AlIn2GaTe2SeS in Cm by LAK (remark: doubtful: it includes the strain energy of another functional's geometry) -> formation energy -0.6 eV per atom
PdIn intermetallic in Pm-3m by DFT-LDA (remark: without LO-TO splitting) -> highest zone-center phonon frequency 148 cm⁻¹
barium magnesium rhodium nitride (BaMgRh2N2) in P4/mmm by HSE12s -> volume 18 Å³ per atom
NbAu2 intermetallic in I4/mmm by r²SCAN -> density of states within about 0.2 eV of the Fermi level 0.581 states/eV per atom, mean Fermi velocity 7.179 10⁵ m/s
Pd7Cd in Fm-3m, +2.4% uniaxial strain along [110] by r²SCAN+D3(BJ) -> density of states within about 0.2 eV of the Fermi level 1.319 states/eV per atom, energy relative to the unstrained cell 3.236 meV/atom, uniaxial stress, positive in tension 2.630 GPa
SrZn2 intermetallic in P6/mmm by HSE -> lowest optical phonon at the zone centre (negative if imaginary) 112.0 cm⁻¹
BaCuSn intermetallic in Imm2 by PET-OMat-S (machine-learned potential) -> formation energy -0.4 eV per atom
calcium hexafluoroplumbate (CaPbF6) in Fm-3m, at p = 4 GPa by r²SCANh -> computed smallest direct gap 5.970 eV